DFT results

orthorhombic TaNbSbO7F (Amm2, #38) | PBEsol | enthalpy of formation: -2.47 eV/atom
cubic BaInO3 (Pm-3m, #221), neutral barium on the indium site, 35 atoms/cell | HSE06 | D(E) averaged from about 0.4 eV below to about 0.4 eV above EF: 0.308 states/eV per atom
NiAs-type magnesium telluride (P6_3/mmc, #194), germanium substituting for tellurium, dopant: Ge, 6.25% | EV93 | total magnetic moment per cell: 1.996 μ_B | largest atomic spin magnetic moment: 0.496 μ_B
hexagonal Hf2Co3Ge (P6_3/mmc, #194) | PBEsol | bulk modulus B: 203 GPa
rhombohedral IrCo2Pt (11-20) surface (R-3m, #166), 4.0 Å thick | HSE06 (remark: doubtful) | spin polarisation near the Fermi level: 10.18 %
Au2InSn, (11-20) film, about 8 Å thick (on the ordered crystal's own axes), with Ag for the outermost In | PBEsol | D(E) averaged from about 0.2 eV below to about 0.2 eV above EF: 0.367 states/eV per atom
Ge6C (R3m) | r2SCAN | a: 3.818 Å | c: 65.70 Å
monoclinic Cs2PbCd2Se4 (C2/m, #12) | LDA (remark: doubtful: it includes the strain energy of another functional's geometry) | enthalpy of formation: -0.80 eV/atom
ScRu4Sn3 (I4/mmm), (100) surface, 4.5 Å film | HSE06 (remark: doubtful: it includes the strain energy of another functional's geometry) | surface energy per unit area: 1.90 J m⁻²
tetragonal FePtPd3Ni3 (P-4m2, #115), gallium substituting for nickel (next to 4 Ni, 4 Pd and 4 Pt), substituted fraction x = 1/12 | PBEsol | D(E) averaged from about 0.4 eV below to about 0.4 eV above EF: 1.163 states/eV per atom | spin polarisation near the Fermi level: -43.59 % | total magnetic moment per cell: 23.43 μ_B | largest atomic spin magnetic moment: 3.142 μ_B
orthorhombic TaIr (Pmma, #51), gold substituting for iridium (site 1 of 2), substituted fraction x = 1/12 | r2SCAN-L | D(E) averaged from about 0.4 eV below to about 0.4 eV above EF: 0.750 states/eV per atom
monoclinic Sn2Si5 (C2/m, #12) | PET-MAD-S 1.6 (machine-learned potential) | enthalpy of formation: 0.12 eV/atom